Calculated properties

We ran r2SCAN on an O atom (bonded to 2 Ga and 2 Zn; 3.33 Å from the defect) at interstitial H (charge +1; as a hydroxyl; nearest metals Ga at 2.4 Å, Zn at 2.7 Å, Zn at 2.9 Å, Zn at 2.9 Å and Ga at 3.1 Å) in amorphous InGaZnO4 of low density (5.24 g/cm³) (remark: such values missed their lab check; a learned potential made the glass) and found that its quadrupole coupling C_Q of ¹⁷O is 4.37 MHz and its field-gradient asymmetry η is 0.75.